We ran PBEsol on ordered Hf$_{0.25}$Zr$_{0.25}$Ti$_{0.5}$O$_{2}$ [Cmm2, No. 35] (+0.5% axial strain in the [100] direction) and found that its average volume per atom is 11 A^3/atom.
We ran r2SCAN+rVV10 on B1 lithium chloride and found that its Hill-averaged Poisson ratio is 0.216, its longitudinal wave speed c$_{L}$ in a polycrystal is 5.798 km s⁻¹, its isotropic aggregate V$_{S}$ is 3.490 km s⁻¹ and its Debye temperature from elastic constants is 452.7 K. In experiments on it, the Poisson's ratio is 0.248 (rock salt, 295 K, Hill average of measured single-crystal constants, ultrasonic pulse), the longitudinal speed of sound is 5.26 km/s (NaCl structure, polycrystal, derived from elastic constants and density, VRH average), the transverse speed of sound is 3.052 km/s (rock salt, 295 K, Hill average of measured single-crystal constants, ultrasonic pulse) and the Debye temperature is 420 K.